First-principles data

formula, system, method, remark, result
Si, "complex formed by a substitutional sulfur impurity and a substitutional bismuth impurity (SSi–BiSi), q = 0, S = 1/2, approximate Cs symmetry", DD-PBE0 on HSE06 geometries, probably depends on the cell's size, sum of Bi atomic spin populations 0.01 electrons; sum of S atomic spin populations 0.04 electrons; sum of Si atomic spin populations 0.96 electrons
cubic Y2O3, "substitutional bismuth impurity at the yttrium site (BiY), defect charge +1, S = 1/2, Y position (6 × O, d_avg = 2.28 Å), ~S6 point symmetry", DD-PBE0 on HSE06 geometries, this charge is never the stable one, sum of Bi atomic spin populations 0.18 electrons; sum of O atomic spin populations 0.80 electrons; sum of Y atomic spin populations 0.02 electrons
baddeleyite-type HfO2, "substitutional bismuth impurity at the hafnium site (BiHf), q = 0, S = 1/2, approximately C1 symmetry", DD-PBE0 on HSE06 geometries, this charge is never the stable one, sum of Bi atomic spin populations 0.24 electrons; sum of Hf atomic spin populations 0.02 electrons; sum of O atomic spin populations 0.74 electrons
beta-Si3N4, "substitutional bismuth impurity at the silicon site (BiSi), q = 0, S = 1/2, approximate Cs symmetry", HSE06, this charge is never the stable one, sum of Bi atomic spin populations 0.21 electrons; sum of N atomic spin populations 0.75 electrons; sum of Si atomic spin populations 0.04 electrons